- NbPb₂ScO₆ (Amm2), biaxial ε_∥ = +1%, (001) plane: DFT (PBEsol) (remark: doubtful) shortest Pb–X distance (X in the first shell) 2.380 Å